Relaxed structures from a DFT study of N on Se's site at the Se core of the 30° Shockley partial in ZnSe (F-43m)

They can include metastable forms and reference structures, such as a clean host or a free molecule. Learned potentials proposed many of the starting structures, and made any amorphous part.

The defect in the dipole's cell (NSe287Zn288, net moment 1 μB), relaxed in r2SCAN:
576
Lattice="21.4935 -19.6491 0.9503 20.2659 19.6491 -1.1305 0 0 16.0278" pbc="T T T"
Se 11.009 9.366 -0.526
Zn 27.271 10.315 -0.54
Se 27.311 12.733 -0.51
Se 15.696 6.096 -0.369
Se 22.678 6.132 -0.351
Zn 24.97 6.99 -0.418
Se 17.99 9.375 -0.377
Se 24.966 9.426 -0.441
Zn 13.333 10.175 -0.434
Zn 20.306 10.199 -0.381
Se 13.356 12.653 -0.434
Se 20.31 12.651 -0.363
Zn 15.689 13.458 -0.367
Zn 22.631 13.481 -0.403
Zn 22.729 3.687 -0.266
Zn 18.007 6.916 -0.342
Se 22.661 15.926 -0.337
Zn 18.082 16.754 -0.28
Se 20.444 2.848 -0.239
Se 25.247 -0.432 -0.065
Zn 13.672 0.32 -0.067
Zn 20.605 0.4 -0.077
Zn 27.49 0.461 -0.093
Se 11.447 -0.576 -0.009
Se 16.139 -3.696 0.145
Se 23.114 -3.692 0.098
Zn 18.428 -2.875 0.086
Zn 25.422 -2.892 0.126
Se 30.203 -3.637 0.234
Se 13.9 -6.955 0.319
Se 27.866 -6.965 0.257
Zn 30.186 -6.142 0.33
Zn 11.1 -3.082 0.291
Zn 9.313 -5.753 0.485
N 9.3 -3.822 0.467
Zn 32.555 -2.919 0.571
Se 37.233 -3.724 0.654
Zn 4.729 -2.912 0.721
Se 4.743 -0.444 0.848
Se 32.767 -0.42 0.848
Se 39.689 -0.432 0.799
Zn 37.414 0.413 0.849
Zn 2.505 0.417 0.931
Se 37.586 2.862 1.051
Zn 5.157 3.622 1.206
Zn 33.084 3.803 1.195
Se 33.065 6.217 1.26
Zn 30.742 0.669 1.402
Se 30.756 3.033 1.447
Zn 7.525 6.879 1.417
Zn 28.417 7.046 1.446
Se 9.946 2.793 1.506
Se 28.411 9.465 1.452
Zn 26.092 13.505 1.472
Zn 12.258 3.623 1.625
Se 12.203 6.097 1.556
Se 26.139 6.16 1.582
Zn 14.52 6.91 1.622
Se 14.508 9.379 1.579
Se 21.476 9.39 1.619
Zn 16.83 10.19 1.623
Zn 23.786 10.226 1.564
Se 16.845 12.653 1.637
Se 23.781 12.663 1.588
Zn 19.171 13.473 1.646
Se 16.96 2.844 1.738
Se 23.903 2.852 1.747
Zn 26.164 3.728 1.659
Se 19.195 6.117 1.668
Zn 21.498 6.943 1.65
Se 19.218 15.93 1.715
Zn 21.552 16.762 1.682
Zn 19.258 3.664 1.752
Se 21.784 -0.427 1.942
Se 28.71 -0.414 1.937
Zn 10.275 0.363 1.88
Zn 17.135 0.394 1.926
Zn 24.063 0.408 1.92
Se 8.123 -0.681 1.973
Se 14.858 -0.431 1.97
Se 24.27 -16.782 2.109
Zn 19.648 -15.95 2.13
Se 19.618 -3.688 2.097
Zn 8.381 -3.135 2.05
Zn 14.902 -2.881 2.11
Zn 21.919 -2.88 2.089
Se 19.705 -13.498 2.205
Se 26.676 -13.548 2.243
Zn 22.031 -12.683 2.194
Se 22.044 -10.225 2.214
Zn 17.411 -9.391 2.244
Zn 24.368 -9.424 2.236
Se 24.356 -6.958 2.197
Se 17.379 -6.949 2.222
Zn 26.675 -6.163 2.244
Zn 19.683 -6.139 2.179
Se 12.616 -3.705 2.214
Se 26.638 -3.686 2.151
Zn 28.96 -2.902 2.194
Zn 15.123 -12.635 2.283
Se 29.024 -10.28 2.331
Se 15.1 -10.206 2.317
Zn 12.712 -6.127 2.329
Zn 31.341 -9.453 2.411
Zn 10.441 -9.318 2.439
Se 31.354 -6.961 2.354
Se 10.4 -6.896 2.441
Zn 33.691 -6.185 2.514
Se 33.735 -3.702 2.577
Se 5.935 -3.727 2.651
Zn 36.092 -2.905 2.661
Se 36.234 -0.436 2.839
Zn 6.086 0.343 2.798
Zn 40.861 0.413 2.815
Se 1.378 -0.425 2.939
Zn 33.991 0.464 2.873
Zn 36.481 3.718 3.067
Se 6.347 2.795 3.209
Se 34.153 2.891 3.176
Zn 31.906 7.056 3.273
Se 8.69 6.061 3.443
Se 29.593 6.24 3.437
Zn 8.716 3.563 3.453
Zn 29.556 3.834 3.465
Zn 11.011 6.894 3.54
Se 11.013 9.38 3.481
Zn 27.247 10.277 3.466
Se 27.24 12.699 3.487
Se 15.709 6.117 3.639
Zn 24.964 6.979 3.589
Se 18.002 9.388 3.629
Se 24.947 9.414 3.566
Zn 13.339 10.184 3.574
Zn 20.318 10.212 3.625
Se 13.359 12.66 3.573
Se 20.329 12.665 3.643
Zn 15.693 13.462 3.641
Zn 22.651 13.5 3.599
Se 13.467 2.844 3.673
Se 27.338 2.887 3.668
Zn 15.773 3.656 3.726
Zn 22.729 3.683 3.742
Se 22.673 6.128 3.657
Zn 18.021 6.93 3.666
Se 22.719 15.948 3.656
Zn 18.085 16.754 3.727
Se 20.443 2.847 3.77
Se 11.399 -0.451 3.945
Se 18.314 -0.423 3.943
Se 25.248 -0.432 3.942
Zn 13.67 0.392 3.947
Zn 20.6 0.399 3.928
Zn 27.491 0.463 3.914
Se 20.782 -16.782 4.124
Zn 23.123 -15.962 4.112
Se 16.115 -3.684 4.123
Se 23.115 -3.693 4.106
Zn 18.414 -2.875 4.082
Zn 25.424 -2.892 4.133
Se 23.181 -13.502 4.194
Zn 18.568 -12.667 4.217
Zn 25.517 -12.706 4.231
Se 18.568 -10.22 4.243
Se 25.535 -10.236 4.244
Zn 20.884 -9.408 4.218
Se 20.861 -6.954 4.187
Zn 23.174 -6.153 4.193
Zn 16.199 -6.125 4.221
Se 30.204 -3.633 4.242
Zn 11.499 -2.909 4.239
Se 16.248 -13.49 4.275
Zn 13.932 -9.38 4.325
Zn 27.863 -9.437 4.315
Se 27.866 -6.954 4.263
Se 13.901 -6.95 4.315
Zn 30.188 -6.137 4.338
Se 11.611 -10.168 4.428
Se 9.193 -3.65 4.414
Zn 9.285 -6.078 4.479
Zn 32.557 -2.916 4.579
Se 37.237 -3.72 4.661
Zn 4.81 -2.892 4.667
Se 4.898 -0.426 4.817
Se 39.691 -0.432 4.805
Se 32.768 -0.418 4.856
Zn 2.608 0.403 4.918
Zn 37.416 0.415 4.856
Se 37.589 2.863 5.058
Zn 5.147 3.652 5.183
Zn 33.083 3.807 5.198
Se 33.063 6.222 5.257
Zn 30.742 0.67 5.408
Zn 7.516 6.916 5.412
Se 9.929 2.815 5.514
Se 30.756 3.035 5.452
Zn 28.416 7.038 5.454
Se 28.41 9.458 5.458
Zn 26.104 13.503 5.507
Zn 12.245 3.639 5.639
Se 12.202 6.111 5.566
Se 26.137 6.156 5.589
Zn 14.523 6.917 5.631
Se 14.511 9.385 5.586
Se 21.476 9.394 5.629
Zn 16.834 10.195 5.63
Zn 23.784 10.231 5.576
Se 16.851 12.658 5.643
Se 23.785 12.672 5.599
Zn 26.163 3.724 5.666
Se 19.196 6.12 5.678
Zn 21.499 6.946 5.659
Zn 19.179 13.479 5.651
Se 19.236 15.936 5.715
Zn 21.575 16.77 5.673
Se 23.902 2.85 5.754
Se 16.964 2.85 5.752
Zn 19.262 3.667 5.763
Se 21.78 -0.429 5.946
Se 28.71 -0.413 5.943
Zn 10.272 0.374 5.901
Zn 17.129 0.398 5.928
Zn 24.06 0.406 5.926
Se 14.846 -0.419 5.97
Se 24.282 -16.787 6.104
Zn 19.653 -15.95 6.136
Se 19.61 -3.687 6.096
Zn 14.955 -2.869 6.133
Zn 21.914 -2.882 6.092
Se 19.708 -13.498 6.213
Se 26.674 -13.524 6.234
Zn 22.035 -12.683 6.201
Se 22.046 -10.225 6.222
Zn 17.41 -9.388 6.247
Zn 24.371 -9.425 6.245
Se 24.357 -6.959 6.206
Se 17.375 -6.945 6.223
Zn 19.682 -6.137 6.185
Se 26.638 -3.686 6.16
Zn 28.96 -2.902 6.202
Zn 15.122 -12.634 6.289
Se 29.023 -10.253 6.334
Se 15.097 -10.202 6.318
Zn 26.677 -6.164 6.255
Zn 12.732 -6.128 6.321
Se 12.671 -3.696 6.254
Zn 31.346 -9.445 6.422
Se 31.357 -6.955 6.362
Zn 10.453 -9.359 6.453
Se 10.424 -6.933 6.477
Zn 33.694 -6.181 6.523
Se 33.738 -3.699 6.585
Zn 8.162 -2.87 6.553
Se 5.851 -3.709 6.705
Zn 36.096 -2.904 6.67
Se 36.235 -0.434 6.845
Zn 40.886 0.41 6.804
Se 8.21 -0.451 6.894
Se 1.412 -0.417 6.915
Zn 5.986 0.442 6.866
Zn 33.993 0.468 6.881
Zn 36.482 3.72 7.074
Se 6.291 2.878 7.213
Se 34.152 2.895 7.181
Zn 31.91 7.039 7.281
Zn 8.672 3.638 7.443
Se 8.674 6.111 7.437
Se 29.593 6.234 7.443
Zn 29.556 3.829 7.471
Se 11.015 9.381 7.491
Zn 27.245 10.26 7.477
Se 27.237 12.685 7.508
Se 15.701 6.117 7.649
Zn 11.01 6.894 7.558
Zn 24.962 6.974 7.597
Se 17.995 9.385 7.638
Se 24.942 9.409 7.574
Zn 13.339 10.184 7.584
Zn 20.311 10.208 7.634
Se 13.362 12.66 7.581
Zn 15.695 13.463 7.648
Zn 22.643 13.492 7.614
Se 13.46 2.84 7.676
Se 27.338 2.883 7.675
Zn 15.765 3.658 7.739
Se 22.67 6.126 7.665
Zn 18.014 6.928 7.676
Se 20.321 12.661 7.652
Se 22.678 15.94 7.677
Zn 18.098 16.756 7.73
Se 20.443 2.847 7.78
Zn 22.728 3.681 7.75
Se 18.31 -0.422 7.947
Se 25.246 -0.434 7.947
Zn 20.596 0.398 7.933
Zn 27.489 0.46 7.921
Se 11.458 -0.451 7.97
Zn 13.708 0.401 7.994
Se 20.789 -16.784 8.128
Zn 23.132 -15.966 8.115
Se 16.135 -3.684 8.144
Se 23.11 -3.694 8.111
Zn 18.429 -2.872 8.094
Zn 25.42 -2.894 8.14
Se 23.187 -13.505 8.198
Zn 18.568 -12.666 8.223
Zn 25.524 -12.709 8.242
Se 18.565 -10.217 8.247
Zn 20.882 -9.408 8.224
Se 20.858 -6.953 8.193
Zn 23.172 -6.154 8.2
Zn 16.201 -6.127 8.227
Se 30.204 -3.633 8.249
Se 16.246 -13.488 8.281
Se 25.537 -10.238 8.254
Zn 13.935 -9.38 8.331
Zn 27.866 -9.443 8.335
Se 27.867 -6.958 8.275
Se 13.901 -6.949 8.318
Zn 30.187 -6.138 8.347
Zn 11.523 -2.877 8.286
Se 11.619 -10.188 8.442
Zn 9.286 -6.141 8.521
Se 9.249 -3.722 8.573
Zn 32.557 -2.916 8.586
Se 37.246 -3.719 8.666
Zn 4.74 -2.868 8.736
Se 39.705 -0.429 8.799
Se 4.815 -0.415 8.851
Se 32.767 -0.418 8.861
Zn 37.426 0.414 8.857
Zn 2.549 0.414 8.951
Zn 9.388 0.27 9.1
Se 37.592 2.863 9.063
Zn 5.13 3.662 9.228
Zn 33.083 3.805 9.208
Se 33.062 6.221 9.272
Zn 30.74 0.669 9.415
Se 9.823 2.75 9.431
Se 30.755 3.034 9.46
Zn 7.526 6.885 9.456
Zn 28.415 7.03 9.462
Se 28.41 9.448 9.467
Zn 26.094 13.491 9.538
Zn 12.177 3.536 9.642
Se 12.171 6.043 9.571
Se 26.136 6.151 9.596
Zn 14.486 6.882 9.641
Se 14.497 9.359 9.594
Se 21.469 9.388 9.636
Zn 16.819 10.18 9.639
Zn 23.778 10.222 9.587
Se 23.776 12.661 9.609
Zn 26.163 3.719 9.674
Se 19.191 6.116 9.685
Zn 21.494 6.941 9.667
Se 16.843 12.646 9.651
Zn 19.169 13.471 9.661
Se 19.225 15.929 9.729
Zn 21.563 16.762 9.707
Se 16.958 2.845 9.758
Se 23.902 2.847 9.761
Zn 19.255 3.663 9.771
Se 21.781 -0.431 9.95
Zn 17.134 0.393 9.943
Zn 24.06 0.403 9.932
Se 14.862 -0.428 10
Se 28.709 -0.414 9.951
Se 24.263 -16.78 10.123
Zn 19.656 -15.952 10.14
Se 19.609 -3.687 10.111
Zn 21.913 -2.883 10.102
Se 19.709 -13.5 10.217
Zn 22.037 -12.686 10.206
Se 22.046 -10.227 10.227
Se 24.356 -6.961 10.213
Se 17.373 -6.945 10.231
Zn 19.68 -6.138 10.191
Se 26.637 -3.687 10.166
Zn 14.952 -2.876 10.152
Zn 28.959 -2.903 10.209
Se 26.671 -13.519 10.258
Zn 15.12 -12.633 10.295
Se 15.095 -10.202 10.326
Zn 17.408 -9.387 10.255
Zn 24.37 -9.428 10.253
Zn 26.675 -6.164 10.263
Zn 12.738 -6.127 10.334
Se 12.678 -3.704 10.29
Se 29.025 -10.273 10.353
Zn 31.342 -9.452 10.432
Se 31.356 -6.96 10.37
Zn 10.46 -9.389 10.472
Se 10.443 -6.971 10.5
Zn 33.692 -6.185 10.53
Se 33.738 -3.702 10.59
Se 5.831 -3.729 10.726
Zn 8.139 -2.864 10.658
Zn 36.095 -2.905 10.672
Se 36.236 -0.436 10.845
Zn 40.865 0.41 10.821
Se 1.383 -0.425 10.944
Zn 6.008 0.341 10.88
Zn 33.993 0.465 10.884
Se 8.214 -0.497 11.007
Zn 36.482 3.719 11.078
Se 6.27 2.814 11.229
Se 34.154 2.892 11.188
Zn 31.908 7.043 11.298
Zn 8.666 3.468 11.457
Zn 29.556 3.828 11.48
Se 8.682 6.003 11.458
Se 29.593 6.234 11.454
Se 11.007 9.354 11.496
Zn 27.242 10.257 11.485
Se 27.24 12.673 11.522
Zn 10.992 6.86 11.556
Zn 24.961 6.968 11.604
Se 17.989 9.376 11.644
Se 24.94 9.402 11.581
Zn 13.329 10.168 11.589
Zn 20.306 10.202 11.642
Se 13.354 12.647 11.587
Zn 22.638 13.49 11.625
Se 13.428 2.789 11.676
Se 27.338 2.884 11.683
Zn 15.723 3.629 11.734
Se 15.689 6.096 11.652
Se 22.669 6.122 11.671
Zn 18.001 6.916 11.68
Se 20.316 12.655 11.659
Zn 15.686 13.455 11.653
Se 22.695 15.936 11.697
Zn 18.079 16.751 11.737
Se 20.442 2.843 11.785
Zn 22.726 3.678 11.757
Zn 20.604 0.395 11.94
Zn 27.489 0.46 11.928
Se 11.398 -0.518 11.994
Se 18.322 -0.427 11.955
Se 25.246 -0.434 11.955
Zn 13.61 0.308 12.009
Se 20.78 -16.784 12.139
Zn 23.121 -15.963 12.134
Se 23.112 -3.695 12.119
Zn 18.416 -2.877 12.11
Zn 25.421 -2.893 12.147
Se 23.182 -13.503 12.21
Zn 18.568 -12.667 12.227
Zn 20.882 -9.409 12.229
Se 20.856 -6.954 12.199
Zn 23.17 -6.155 12.207
Zn 16.199 -6.127 12.239
Se 16.122 -3.688 12.172
Se 16.246 -13.488 12.286
Zn 25.52 -12.71 12.262
Se 18.565 -10.219 12.253
Se 25.535 -10.238 12.266
Zn 13.931 -9.381 12.342
Zn 27.865 -9.446 12.342
Se 13.904 -6.954 12.33
Se 27.866 -6.961 12.282
Se 30.204 -3.635 12.256
Zn 30.186 -6.14 12.354
Zn 11.534 -2.878 12.363
Se 11.617 -10.186 12.473
Zn 9.307 -6.161 12.542
Se 9.258 -3.765 12.643
Zn 32.557 -2.917 12.592
Se 37.231 -3.727 12.673
Zn 4.78 -2.887 12.785
Se 39.683 -0.434 12.808
Se 4.799 -0.432 12.885
Se 32.77 -0.419 12.867
Zn 37.41 0.414 12.864
Zn 2.54 0.407 12.969
Se 37.586 2.863 13.071
Zn 5.138 3.635 13.236
Zn 33.084 3.802 13.215
Se 33.065 6.216 13.281
Zn 30.742 0.667 13.421
Zn 7.53 6.863 13.439
Se 9.903 2.709 13.519
Se 30.756 3.032 13.467
Zn 28.415 7.037 13.471
Se 28.411 9.454 13.476
Zn 12.206 3.575 13.644
Se 12.186 6.063 13.578
Se 26.137 6.155 13.604
Zn 14.5 6.889 13.645
Se 14.499 9.363 13.6
Se 21.469 9.384 13.642
Zn 16.82 10.18 13.645
Zn 23.779 10.216 13.595
Se 23.773 12.652 13.616
Zn 26.088 13.482 13.557
Zn 26.163 3.723 13.682
Se 19.189 6.113 13.689
Zn 21.493 6.938 13.673
Se 16.838 12.644 13.657
Zn 19.164 13.468 13.666
Se 19.209 15.925 13.732
Zn 21.542 16.759 13.7
Se 16.952 2.839 13.754
Se 23.903 2.849 13.769
Zn 19.249 3.66 13.773
Zn 17.147 0.39 13.948
Zn 24.061 0.406 13.941
Se 14.887 -0.45 13.99
Se 21.783 -0.429 13.961
Se 28.71 -0.415 13.958
Zn 10.248 0.233 13.963
Se 24.262 -16.786 14.136
Zn 19.649 -15.95 14.15
Se 19.615 -3.689 14.118
Zn 21.916 -2.882 14.108
Se 19.705 -13.498 14.225
Zn 22.032 -12.683 14.215
Se 22.043 -10.225 14.235
Se 24.355 -6.96 14.22
Se 17.374 -6.948 14.241
Zn 19.679 -6.139 14.2
Se 26.637 -3.687 14.173
Zn 14.911 -2.893 14.186
Zn 28.959 -2.903 14.215
Se 26.672 -13.54 14.268
Zn 15.121 -12.634 14.303
Se 15.097 -10.204 14.336
Zn 17.408 -9.39 14.262
Zn 24.368 -9.427 14.262
Zn 26.674 -6.165 14.269
Zn 12.72 -6.139 14.338
Se 29.025 -10.291 14.353
Zn 31.34 -9.46 14.433
Se 31.354 -6.967 14.375
Se 12.642 -3.728 14.37
Zn 10.45 -9.349 14.499
Zn 33.689 -6.189 14.535
Se 10.426 -6.939 14.556
Se 33.734 -3.705 14.597
Zn 36.091 -2.907 14.681
Se 5.89 -3.748 14.76
Se 8.145 -0.689 14.842
Zn 40.842 0.413 14.825
Zn 8.338 -3.155 14.931
Se 1.352 -0.428 14.947
Se 36.235 -0.438 14.857
Zn 5.976 0.345 14.911
Zn 33.992 0.464 14.894
Zn 36.48 3.719 15.087
Se 6.314 2.797 15.237
Se 34.152 2.89 15.197
Zn 31.909 7.042 15.303
Zn 8.703 3.523 15.463
Zn 29.556 3.83 15.487
Se 8.687 6.031 15.466
Se 29.593 6.235 15.461
Zn 11.003 6.876 15.559
Se 13.446 2.79 15.684
Se 27.338 2.885 15.69
Zn 15.743 3.628 15.739
Se 18.323 -0.424 15.969
Se 20.776 -16.783 16.147
Zn 23.119 -15.961 16.14
Se 23.18 -13.502 16.217
Zn 18.567 -12.666 16.236
Zn 20.881 -9.408 16.238
Se 20.858 -6.954 16.207
Zn 23.171 -6.152 16.213
Zn 16.194 -6.137 16.249
Se 16.246 -13.489 16.295
Zn 25.522 -12.717 16.266
Se 18.565 -10.219 16.262
Se 25.536 -10.244 16.271
Zn 27.866 -9.452 16.34
Zn 13.936 -9.378 16.352
Se 11.622 -10.188 16.475
